Compound, System, Method, Mg-Mg distance [Å], Shortest Mg-F distance [Å]
gaseous [MgF2]2, name: magnesium difluoride dimer, ωB97X-D3(BJ), 2.854, 1.756